Computed values

compound, space group, system, method, remark, formation energy [eV]
Au3 Pt1, "Pmm2, orthorhombic", "C_i (q = 0), 32-atom cell, Pt-rich", DFT (PBEsol), -, 2.51
Mo1 Rh9 Ti2, "P4/mmm, tetragonal", "V_Rh (q = 0) (site 3 of 4), 48-atom cell, from the pure elements", hybrid DFT (HSE06), doubtful: it includes the strain energy of another functional's geometry, 3.38